At the rVV10 level, CO2 (P42/mnm) (remark: doubtful: two programs disagree under rVV10) shows a harmonic average of the effective mass of holes over crystal directions of 3.165 m₀.